Compound	Space group	System	Method	Remark	Result
hexagonal GaN	-	Si_Ga-Mn_Ga associate, charge 0, spin 5/2, about Cs symmetry, nucleus: Ga with 4 N at 1.91 to 1.97 Å, 3.19 Å from the atom with the most spin, mean of 2 alike	DFT-HSE06	the isotropic part lacks core polarization	isotropic ⁶⁹Ga hyperfine coupling a 7.82 MHz; axial ⁶⁹Ga hyperfine coupling b (A∥ = a + 2b) 0.63 MHz
oxygen vacancy near the HfO2/Si(001) interface	-	2.7 Å into the amorphous HfO2 from interface 1, the upper (001) face of Si against HfO2, total charge 0, reaction: the O vacancy + H2 → 2 H on its cations	RPBE	one path at one site in one model; the start was held apart, and is no minimum; the H2 is bound to the site; not checked against measurements	energy of the initial state relative to the neutral site alone and H2 in the gas 0.94 eV
the reaction SiH4* + F* → SiH3* + HF* on Ru(0001) precovered with 11.8 F per nm²	-	1.02 nm² cell	r²SCAN+rVV10//rev-vdW-DF2	not checked against measurements; an adsorbed state may be short-lived	reaction energy (each species adsorbed separately) -1.06 eV
amorphous In-Ga-Zn oxide (In:Ga:Zn = 2:1:3)	-	Ga atom (bonded to 4 O; 2.97 Å from the defect) at interstitial H (charge -1; as a hydroxyl; nearest metals Zn at 2.4 Å, Zn at 2.5 Å, Ga at 2.5 Å, In at 2.8 Å and Ga at 3.0 Å)	DFT-r2SCAN	such values missed their lab check; a learned potential made the glass; metals trap two of the electrons, and in HSE06 such forms are almost never as stable as charge +1; includes a lasting rearrangement of the glass	quadrupole coupling C_Q of ⁷¹Ga 13.8 MHz; field-gradient asymmetry η 0.33
the reaction Cu(hfac)2* → Cu(hfac)* + hfac* on Al/Cu-terminated η2-CuAl(001) (axes b < c < a)	-	hfac: hexafluoroacetylacetonate	RPBE//rev-vdW-DF2	this method puts whole depositions too far uphill	reaction energy (each species adsorbed separately) -1.23 eV
V_O + 2H defect close to the orthorhombic Hf0.5Zr0.5O2(100)/amorphous SiO2 interface	-	1.9 Å into the amorphous SiO2 from interface 1	DFT-HSE06	one site in one model; the passivant doesn't stay bonded at the defect; the defect moves or rebonds away from this site; this method missed its lab check	transition level above valence band of orthorhombic Hf0.5Zr0.5O2 (+4/+2) 1.91 eV
Al,Y-codoped polar orthorhombic (Pca2_1) HfO2 with Al on 3.12% and Y on 3.12% of the cation sites and compensating vacancies on 1.56% of the O sites	-	stress-free, one quasi-random Hf30AlYO63 cell	DFT (LDA)	-	mean static permittivity (at fixed strain) 21.2; static permittivity along the long axis a (at fixed strain) 18.5; static permittivity along b (at fixed strain) 23.1; static permittivity along the polar axis c (at fixed strain) 21.9
hydroxylated m-ZrO2(001) with 7.5 bridging OH/nm²	-	band of the O-H stretch of hydrogen-bonded OH bonded to two Zr (the lower in wavenumber of 2 such; one mode per cell) at the reacting site after the step O-H* + SiMe3(NMe2) → O-SiMe3* + HNMe2, 1.1 nm² cell	rev-vdW-DF2	the product may have lower forms	mean length of the stretching bonds 0.998 Å
wet-etch reaction in which aqueous HF2⁻ breaks the Si-Si bond of silicon modeled as a Si(SiH3)(OH)2-SiH3 cluster	-	6 further explicit waters, etchant at 1 mol/L, associative path	ωB97M-V/C-PCM//B3LYP-D4	this method missed its lab check	Gibbs energy of the reactant complex relative to the separated reactants (25 °C) 11.2 kJ/mol; Gibbs energy of the first transition state relative to the separated reactants (Si-F forms, 25 °C) 42.5 kJ/mol; Gibbs energy of the first intermediate relative to the separated reactants (adduct, 25 °C) 29.3 kJ/mol; Gibbs energy of the second transition state relative to the separated reactants (Si-Si breaks, 25 °C) 55.4 kJ/mol; Gibbs energy of the second intermediate relative to the separated reactants (with the bond broken and a new group on the center, 25 °C) 36.6 kJ/mol; Gibbs energy of the third transition state relative to the separated reactants (H transfer, 25 °C) 40.5 kJ/mol
alpha-quartz SiO2	P3221	Ga on Si's site next to Ge on Si's site, charge 0, spin 1/2, about C1 symmetry, nucleus: O with 1 Si at 1.60 Å and 1 Ga at 1.78 Å, 2.75 Å from the atom with the most spin	DD-PBE0 on HSE06 geometries	HSE06, which gave the structure, may spread the hole too far	isotropic ¹⁷O hyperfine coupling a -9.29 MHz; axial ¹⁷O hyperfine coupling b (A∥ = a + 2b) -4.55 MHz; quadrupole coupling eQVzz/h of ¹⁷O -5.02 MHz; net spin on the atom (in its Voronoi cell) 0.022 electrons
elementary step NiCl2* → NiCl* + Cl* on the Si-terminated (111) surface of NiSi2 at a preadsorbed Si coverage of 15.6 nm⁻²	-	1.15 nm² cell	r²SCAN+rVV10//rev-vdW-DF2	the same calculation in rev-vdW-DF2 missed its lab check on clean surfaces' barriers	energy of the transition state relative to the gas-phase reactant -2.87 eV; energy of the transition state less that on the clean surface, both relative to the gas -0.03 eV
the aqueous equilibrium [Mn(H2O)6]²⁺ + I⁻ ⇌ [MnI(H2O)5]⁺ + H2O	-	-	LC-ωPBE-D3(BJ)/SMD//B3LYP-D4 with no outer waters	the same calculation in ωB97M-V/SMD missed its lab check; the method's mean absolute error on like measurements is 10.4 log units	log10 of the binding constant at 25 °C 4.6
cuprite Cu2O	-	N_O-Cl_O associate, in its lowest form at each charge	DFT-HSE06	the supercell may bias an open shell's anisotropy; not checked against measurements	transition level above the valence band top at a hydrostatic volume change of -1.5% (+1/0) 0.130 eV; transition level above the valence band top at a hydrostatic volume change of +1.5% (+1/0) 0.135 eV; transition level above the valence band top at -2% biaxial strain in the (001) plane in the most favourable orientation (+1/0) 0.106 eV; transition level above the valence band top at +2% biaxial strain in the (001) plane in the most favourable orientation (+1/0) 0.004 eV; transition level above the valence band top at -1% strain under uniaxial stress along [110] in the most favourable orientation (+1/0) 0.115 eV; transition level above the valence band top at +1% strain under uniaxial stress along [110] in the most favourable orientation (+1/0) 0.115 eV
Ni2Al3	P-3m1	point defect Ti_Ni	RPBE on r²SCAN geometries	not checked against measurements	solution energy (against bulk Ti and bulk Ni) 2.75 eV
parallel-plate capacitor of wurtzite-type AlN(0001) with both Pt(111) plates grounded	-	8 cation planes thick, fcc Pt strained to fit the film, abrupt single-domain model, with 1/3 N removed for each outermost cation at its top interface, polarized away from the top interface, planes counted from the interface that the polarization points away from	r²SCAN+rVV10	not checked against measurements; an electrode reconstructed	density of states at the Fermi level in cation plane 1 0.013 per eV per cation; density of states at the Fermi level in cation plane 2 0.00086 per eV per cation; density of states at the Fermi level in cation plane 3 0.00010 per eV per cation; density of states at the Fermi level in cation plane 4 1.9e-05 per eV per cation; density of states at the Fermi level in cation plane 5 5e-05 per eV per cation; density of states at the Fermi level in cation plane 6 0.00028 per eV per cation
the gas-phase dissociative electron attachment e⁻ + V(NtBu)F3 → VF3 + NtBu⁻	-	-	PBE0-D3(BJ)//ωB97X-D3(BJ)	not checked against measurements	thermochemical threshold energy at 0 K 3.31 eV
the reaction Co(acac)* → Co(CH3C(O)CC(CH3)O)* + H* on Co/Si-terminated CoSi2(110)	-	acac: acetylacetonate	harmonic transition-state theory on optB88-vdW//rev-vdW-DF2	the same calculation in rev-vdW-DF2 missed its lab check on barriers; the surface itself rearranges; DFT didn't follow the whole path	log10 of the forward rate constant in s⁻¹ (200 °C) 6.1; log10 of the forward rate constant in s⁻¹ (300 °C) 7.4; log10 of the forward rate constant in s⁻¹ (400 °C) 8.2; log10 of the backward rate constant in s⁻¹ (300 °C, per site at unit coverages) 6.1
TiO2 (anatase, 16 f.u.) with Zn on 1 of the Ti sites and 2 H in interstitial positions	-	lowest arrangement found, stress-free, space group P1, the ideal anatase cell's axes a ≤ b	PBEsol on r²SCAN+rVV10 geometries	not checked against measurements	mean Born effective charge of O along a -3.10 e; mean Born effective charge of O along b -3.12 e; mean Born effective charge of O along c -2.67 e; mean Born effective charge of H along a 0.57 e; mean Born effective charge of H along b 0.75 e; mean Born effective charge of H along c 0.43 e
amorphous multicomponent oxide with In, Ga and Zn cations in a mole ratio of 1:2:1	-	H atom (of a hydroxyl; nearest O at 0.974 and 2.38 Å; its O has In at 2.16 Å (which has 5 O), In at 2.24 Å (5 O), In at 2.65 Å (5 O)) at an O vacancy holding two H (charge +2; as one H on metal and a hydroxyl; the missing O was bonded to 2 In, 1 Ga and 1 Zn; nearest metals Zn at 2.0 Å, In at 2.2 Å, In at 2.3 Å, Ga at 2.5 Å and In at 3.4 Å)	LAK on r²SCAN geometries	such values missed their lab check, which had only other elements; a learned potential made the glass	quadrupole coupling C_Q of ²H 0.277 MHz; field-gradient asymmetry η 0.05
first transition state in the aqueous cleavage of the Si-O bond of Si(NH2)2(OH)-OSiH3 (a cluster model of silicon oxynitride) by water (helped by NH3)	-	3 further explicit waters, etchant at 1 mol/L, associative path; at this point: Si-O forms and H transfer	ωB97M-V/SMD//B3LYP-D4	-	Si-O Wiberg bond order (bond to the leaving group) 0.68; intrinsic atomic orbital charge on the central Si 1.79 e; intrinsic atomic orbital charge on the leaving O -1.02 e; Si-O Wiberg bond order (forming bond) 0.19
baddeleyite-type HfO2	-	Mg_Hf-C_O associate, charge 0, spin 1, on the O site with 3 Hf at a mean 2.08 Å, about C1 symmetry, nucleus: O with 3 Hf at 2.02 to 2.11 Å, 2.73 Å from the atom with the most spin	DFT-HSE06	the ground state is unsure; the sign means little, as η is near 1	quadrupole coupling eQVzz/h of ¹⁷O -0.83 MHz; field-gradient asymmetry η 0.93
third intermediate in the aqueous cleavage of the Si-N bond of Si(NHSiH3)(NH2)2-NH2 (a cluster model of silicon nitride) by acid hydrolysis with H3O⁺	-	3 further explicit waters, etchant at 1 mol/L, associative path; at this point: adduct	B3LYP-D4/C-PCM	-	angle between the new bond and the bond to the leaving group 176 degrees
CuAlP2S6 (monolayer, CuInP2S6-type)	-	relaxed from a polar start, dipole pointing up	r²SCAN+rVV10	not checked against measurements; another form is lower than the polar one	shortest Al-S distance (Al with 6 neighbors) 2.38 Å; longest Al-S distance (Al with 6 neighbors) 2.54 Å; Cu-S distance (Cu with 3 neighbors) 2.21 Å
gaseous RuCl2(CO)	-	name: carbonyldichlororuthenium	G0W0@ωB97X-D3(BJ)//ωB97X-D3(BJ)	not checked against measurements	binding energy of occupied level 1 (counted from the highest, with levels of like energy grouped) 9.5 eV; binding energy of occupied level 2 (counted from the highest, with levels of like energy grouped) 10.0 eV; binding energy of occupied level 3 (counted from the highest, with levels of like energy grouped) 10.2 eV; binding energy of occupied level 4 (counted from the highest, with levels of like energy grouped) 11.1 eV; binding energy of occupied level 5 (counted from the highest, with levels of like energy grouped) 11.2 eV; binding energy of occupied level 6 (counted from the highest, with levels of like energy grouped) 11.3 eV
Rh	Fm-3m	Br randomly substituted for Rh, 5.8 per 100 lattice sites	r²SCAN on PBEsol geometries	-	density of states at the Fermi level 1.2 states/(eV atom)
bare α-Al2O3(1-102) slab	-	ordered monolayer of the carboxylic acid C9H18O2 (R-COOH → RCOO* + H*, R = octyl, H* on a surface anion), 4.11 molecules per nm², 1 per cell	r²SCAN+rVV10 on rev-vdW-DF2 geometries	not checked against measurements	reaction energy per molecule (from the uncoated surface and the gas, negative if favourable) -3.83 eV
bare (110)-oriented tungsten surface	-	ordered monolayer of the carboxylic acid C7H5F9O2 (R-COOH → RCOO* + ½ H2, R = 1H,1H,2H,2H-perfluorohexyl), 3.54 molecules per nm², 1 per cell	optB88-vdW on rev-vdW-DF2 geometries	this kind of calculation missed its lab check; such changes were mostly too negative; noisy by about 0.05 eV; a carboxylate has bent over, and binds through its carbon too	change in work function on coating 0.87 eV
germanium dangling bond with three silicon neighbors near the interface between SiO2 and relaxed Si0.75Ge0.25(001)	-	0.5 Å into the Si0.75Ge0.25 from interface 2, total charge 0, reaction: Ge• + H2O → Ge-OH + H	RPBE	one path at one site in one model; the released atom ends up bonded, not free; an end point may not be fully relaxed; the products have a lower arrangement; not checked against measurements	energy of the final state relative to the neutral dangling bond alone and H2O in the gas 1.53 eV
diamond cubic Si	Fd-3m	In on Si's site next to Pt on Si's site, net spin 1 μB at charge 0 and 0 μB at charge -1	HISS	this method missed its lab check	transition level above valence band (0/-1) 0.84 eV; transition level below conduction band (0/-1) 0.59 eV
NbSi2	P6_222	unsupported nanowire of diameter 0.87 nm with its axis along [0001], made, 27 atoms per repeat, as Nb9Si18	RPBE on rescaled r²SCAN geometries	not checked against measurements; partly reconstructed from the ideal cut	excess energy over the bulk crystal (0 K) 0.811 eV/atom; excess energy per nominal surface area (0 K) 1.91 J/m²
gas-phase abstraction pathway from W(CH3)6 + O to W(CH2)(CH3)5 + OH	-	-	transition-state theory with Eckart tunneling on r²SCAN-D4//ωB97X-D3(BJ) (ωB97X-V for some structures)	not checked against measurements	log10 of the rate constant in cm³ molecule⁻¹ s⁻¹ (100 °C, high-pressure limit) -9.2; log10 of the rate constant in cm³ molecule⁻¹ s⁻¹ (200 °C, high-pressure limit) -9.2; log10 of the rate constant in cm³ molecule⁻¹ s⁻¹ (300 °C, high-pressure limit) -9.2; log10 of the rate constant in cm³ molecule⁻¹ s⁻¹ (400 °C, high-pressure limit) -9.2
Al8SbAs7	F-43m	Br on Sb's site, an ordered alloy	DFT-HSE06	-	transition level above valence band (+2/0) 1.37 eV; transition level below conduction band (+2/0) 0.30 eV